First-principles data

HSE06 hybrid DFT run on zircon (ZrSiO4), Y–La complex (Y_Zr–La_Zr), Q = 0, S = 1, ~C1 (remark: the defect's images may have set the spin's place) finished: combined contribution of all lanthanum atoms to the net spin magnetisation = 0.02 electrons, combined contribution of all oxygen atoms to the net spin magnetisation = 2.05 electrons, combined contribution of all silicon atoms to the net spin magnetisation = -0.03 electrons, combined contribution of all yttrium atoms to the net spin magnetisation = 0.00 electrons, combined contribution of all zirconium atoms to the net spin magnetisation = -0.03 electrons
DD-PBE0 on HSE06 geometries run on hexagonal lanthana, substitutional vanadium impurity at the La site, net charge 0, S = 1 spin state, roughly trigonal (C_3v) finished: combined contribution of all lanthanum atoms to the net spin magnetisation = 0.01 electrons, combined contribution of all oxygen atoms to the net spin magnetisation = 0.13 electrons, combined contribution of all vanadium atoms to the net spin magnetisation = 1.86 electrons